Simulation summary

DFT (PBEsol) run on tetragonal In2Au5Ag in I4/mmm (remark: doubtful: the cell and its end members may not have kept one structure) finished: formation energy referenced to the Pm-3m phases of Ag3In and Au3In = -18.21 meV/atom